* Y3Ir (#63): MACE-MPA-0 (machine-learned potential) lowest optical phonon at the zone centre (negative if imaginary) 15.67 cm⁻¹
* Co4AgAl5 (#123): r²SCAN lowest optical phonon at the zone centre (negative if imaginary) 67.73 cm⁻¹
* C16H20S2 (#2), at a pressure of 2 GPa: rVV10 lowest optical phonon at the zone centre (negative if imaginary) 60.52 cm⁻¹
* NaK3ZrSe2S2 (#35): PET-MAD-S 1.6+D3(BJ) (machine-learned potential) lowest optical phonon at the zone centre (negative if imaginary) 27.61 cm⁻¹
* Hf3NiN (#63): PET-OMAD-S (machine-learned potential) lowest optical phonon at the zone centre (negative if imaginary) 74.95 cm⁻¹
* Mg3Al2O6 (R3m): MACE-MPA-0 (machine-learned potential) lowest optical phonon at the zone centre (negative if imaginary) 81.15 cm⁻¹
* Sr4Mg5La (#123): GGA-PBEsol lowest optical phonon at the zone centre (negative if imaginary) 42.05 cm⁻¹
* Zr3C2 (P4/mbm): MACE-MPA-0 (machine-learned potential) lowest optical phonon at the zone centre (negative if imaginary) 106.3 cm⁻¹